Calculated properties

We ran harmonic transition-state theory on optB88-vdW//rev-vdW-DF2 on the surface reaction HCHO_ads → CH2_ads + O_ads on Ru(0001) with 9.8 × 10¹⁴ cm⁻² of preadsorbed CO (surface cell area 1.02 nm²) (remark: the same calculation in rev-vdW-DF2 missed its lab check on clean surfaces' barriers) and found that its log10 of the forward rate constant in s⁻¹ (200 °C) is 0.8, its log10 of the forward rate constant in s⁻¹ (300 °C) is 2.8, its log10 of the forward rate constant in s⁻¹ (400 °C) is 4.2 and its log10 of the backward rate constant in s⁻¹ (300 °C, per site at unit coverages) is -2.6.